O vacancy near the interface of SiO₂ on Si₀.₇₅Ge₀.₂₅(001) at the in-plane lattice constant of Si, 0.4 Å into the amorphous SiO2 from interface 1, at a site bonded to 2 Si
functional: HISS
remark: one site in one model; shallow levels aren't counted
stable charge state across the Si₀.₇₅Ge₀.₂₅ band gap: 0.00 e